DFT results

Within ωB97M-V/SMD//B3LYP-D4, the aqueous oxidation of the Si-B bond of SiH2(OH)-BH3⁻ (a cluster model of boron-doped silicon) by H2O2 (etchant conc. 1 M, single-step oxidation, 3 added explicit H₂O) (remark: this method missed its lab check; probably too high, as this functional overestimates saddles with a long O-O bond) is found to have an electronic energy of the transition state relative to the separated reactants (Si-O forms, B-O forms, Si-B breaks, O-O breaks and H transfer) of 88.4 kJ/mol.

the aqueous GeH<sub>2</sub>(OH)-TeGeH<sub>3</sub> + HBr reaction (Ge–Te cleavage, GeTe cluster model) (with 3 extra waters treated explicitly, 1 mol L⁻¹ preassembled etchant, direct pathway involving no adduct) was studied in ωB97M-V/SMD//B3LYP-D4 (remark: this method missed its lab check; the vibrations don't confirm a saddle), where its electronic energy of the transition state relative to the separated reactants (Ge-Br forms and Ge-Te breaks) equals 3.3 kJ/mol.

Within ωB97M-V/SMD//B3LYP-D4, the aqueous oxidation of the Si-H bond of Si-H on the dimer of a nine-atom cage cut from Si(100) and capped with H (a cluster model of silicon) by peracetic acid (etchant conc. 1 M, single-step oxidation, 3 added explicit H₂O) (remark: this method missed its lab check; probably too high, as this functional overestimates saddles with a long O-O bond) is found to have an electronic energy of the transition state relative to the separated reactants (Si-O forms, H-O forms, Si-H breaks, O-O breaks and 2 H transfers) of 96.2 kJ/mol.

Within ωB97M-V/SMD//B3LYP-D4, the solution-phase Si-Si bond oxidation of SiH(SiH<sub>3</sub>)<sub>2</sub>-SiH<sub>3</sub> (Si cluster model, oxidizer: H<sub>2</sub>SO<sub>5</sub>, solvent: water) (extra explicit H2O: 3, etchant: 1 M and preassociated, oxidation: single-step) (remark: this method missed its lab check; probably too high, as this functional overestimates saddles with a long O-O bond) is found to have an electronic energy of the transition state relative to the separated reactants (2 Si-O bonds form, Si-Si breaks, O-O breaks and 2 H transfers) of 85.6 kJ/mol.

Within ωB97M-V/SMD//B3LYP-D4, the oxidation of the Ge–H bond in the Ge cluster model GeH(GeH<sub>3</sub>)(OH)-H by peracetic acid in aqueous solution (etchant conc. 1 M, single-step oxidation, 3 added explicit H₂O) (remark: this method missed its lab check; probably too high, as this functional overestimates saddles with a long O-O bond) is found to have an electronic energy of the transition state relative to the separated reactants (Ge-O forms, H-O forms, Ge-H breaks, O-O breaks and 2 H transfers) of 77.0 kJ/mol.

Si-Br scission by OH⁻ (aq., SiH<sub>2</sub>(SiH<sub>3</sub>)-Br cluster for post-halogen-etch Si) (adduct-free direct pathway, 1 M etchant, 3 added explicit waters) was studied in ωB97M-V/SMD//B3LYP-D4 (remark: this method missed its lab check; no saddle was found, so a constrained structure stands in for it), where its electronic energy of the transition state relative to the separated reactants (Si-O forms, Si-Br breaks and H transfer) equals -22.1 kJ/mol.

the aqueous oxidation of the Ge-Ge bond of Ge(GeH3)(SiH3)(OH)-GeH3 (a cluster model of SiGe) by peracetic acid (etchant conc. 1 M, single-step oxidation, 3 added explicit H₂O) was studied in ωB97M-V/SMD//B3LYP-D4 (remark: this method missed its lab check; probably too high, as this functional overestimates saddles with a long O-O bond), where its electronic energy of the transition state relative to the separated reactants (3 Ge-O bonds form, Ge-Ge breaks and O-O breaks) equals 72.2 kJ/mol.

Within ωB97M-V/SMD//B3LYP-D4, the aqueous cleavage of the Zr-N bond of Zr(OH)3-NHZr(OH)3 (a cluster model of the oxidised surface of a nitride of Zr) by acid hydrolysis with H3O⁺ (3 further explicit waters, etchant at 1 mol/L, hydrolysis) (remark: this method missed its lab check; no saddle was found, so a constrained structure stands in for it; includes the metal's uptake of water; the metal may hold too few waters; forms with a further bridge, which can be much lower, were left out) is found to have an electronic energy of the transition state relative to the separated reactants (Zr-N breaks) of -176.0 kJ/mol.

the aqueous oxidation of the Ge-Si bond of Ge(SiH3)(OH)2-SiH3 (a cluster model of SiGe) by H2O2 (no further explicit waters, etchant at 1 mol/L, one-step oxidation) was studied in ωB97M-V/SMD//B3LYP-D4 (remark: this method missed its lab check; probably too high, as this functional overestimates saddles with a long O-O bond), where its electronic energy of the transition state relative to the separated reactants (Ge-O forms, Si-O forms, Ge-Si breaks, O-O breaks and H transfer) equals 118.0 kJ/mol.

Within ωB97M-V/SMD//B3LYP-D4, the aqueous cleavage of the Sn-O bond of Sn(CH3)(OH)2-OSn(OH)2CH3 (a cluster model of a tin-oxo resist) by acid hydrolysis with H3O⁺ (3 more waters included explicitly, 1 mol dm⁻³ etchant, proceeds by hydrolysis) (remark: this method missed its lab check; no saddle was found, so a constrained structure stands in for it; includes the metal's uptake of water; the metal may hold too few waters; forms with a further bridge, which can be much lower, were left out) is found to have an electronic energy of the transition state relative to the separated reactants (Sn-O breaks) of -86.9 kJ/mol.

Within ωB97M-V/SMD//B3LYP-D4, the aqueous oxidation of the Ge-H bond of GeH(GeH3)2-H (a cluster model of germanium) by HO2⁻ (3 further explicit waters, etchant at 1 mol/L, one-step oxidation) (remark: this method missed its lab check; probably too high, as this functional overestimates saddles with a long O-O bond) is found to have an electronic energy of the transition state relative to the separated reactants (Ge-O forms, H-O forms, Ge-H breaks and O-O breaks) of 88.5 kJ/mol.

Within ωB97M-V/SMD//B3LYP-D4, aqueous germanium–hydrogen bond oxidation in the Ge(SiH<sub>3</sub>)(OH)<sub>2</sub>–H cluster model of SiGe with HO<sub>2</sub>⁻ as the oxidizing agent (etchant conc. 1 M, single-step oxidation, 3 added explicit H₂O) (remark: this method missed its lab check; probably too high, as this functional overestimates saddles with a long O-O bond) is found to have an electronic energy of the transition state relative to the separated reactants (Ge-O forms, H-O forms, Ge-H breaks and O-O breaks) of 45.5 kJ/mol.